HSE12s predicts that HfZrCo2Ni2In2 [P-4m2] (remark: doubtful) has an energy of mixing from HfCoNiIn and ZrCoNiIn in the F-43m structure of -34.49 meV/atom.